With v2-sregTM, we obtain for SnTiS2Se2 [P-3m1, No. 164] (in the TiPtS2Se2 lattice) a density of states N(E) averaged over approximately E_F ± 0.4 eV of 0.237 states/eV per atom.
Calculations on TiTa2Ge3C6 [P3m1, No. 156] with r²SCAN yield a density of states N(E) averaged over approximately E_F ± 0.4 eV of 0.282 states/eV per atom.
Calculations on BiAg6PO8 [R3, No. 146] with LDA yield a density of states N(E) averaged over approximately E_F ± 0.4 eV of 0.459 states/eV per atom.
Calculations on Pt4TiZr2Si4 [Immm, No. 71] (+2.4% uniaxial deformation along [010]) with r²SCAN yield a density of states N(E) averaged over approximately E_F ± 0.4 eV of 0.346 states/eV per atom, a ΔE vs. the undeformed cell of 6.613 meV per atom and an applied uniaxial stress (σ > 0 for tension) of 5.466 GPa.